{"formula": "sapphire (aluminum oxide)", "case": "Cl_O–Y_Al complex, charge 0, spin 1/2, about C1 symmetry, nucleus: O with 3 Al at 1.79 to 1.90 Å and 1 Y at 2.09 Å, 2.09 Å from the atom with the most spin", "xc": "PBEsol on HSE06 geometries", "remark": "this charge is never the stable one", "isotropic ¹⁷O hyperfine coupling a [MHz]": -9.52, "axial ¹⁷O hyperfine coupling b (A∥ = a + 2b) [MHz]": -2.26, "quadrupole coupling eQVzz/h of ¹⁷O [MHz]": 2.93, "net spin on the atom (in its Voronoi cell) [electrons]": 0.029}
{"formula": "monoclinic hafnia", "case": "Si_Hf–Si_Hf complex, charge +1, spin 1/2, about C1 symmetry, nucleus: O with 3 Hf at 2.02 to 2.17 Å, 4.8 Å from the atom with the most spin", "xc": "PBEsol on HSE06 geometries", "isotropic ¹⁷O hyperfine coupling a [MHz]": -3.60, "axial ¹⁷O hyperfine coupling b (A∥ = a + 2b) [MHz]": -5.12, "net spin on the atom (in its Voronoi cell) [electrons]": 0.032}
{"formula": "monoclinic zirconium dioxide", "sg": "P2_1/c, #14", "case": "F_O–Si_Zr complex, charge 0, spin 1/2, on the O site with 4 Zr at a mean 2.21 Å, about C1 symmetry, nucleus: O with 3 Zr at 2.08 to 2.18 Å, 2.67 Å from the atom with the most spin", "xc": "DD-PBE0 on HSE06 geometries", "remark": "this charge is never the stable one", "isotropic ¹⁷O hyperfine coupling a [MHz]": -26.1, "axial ¹⁷O hyperfine coupling b (A∥ = a + 2b) [MHz]": -3.69, "quadrupole coupling eQVzz/h of ¹⁷O [MHz]": 0.85, "net spin on the atom (in its Voronoi cell) [electrons]": 0.040}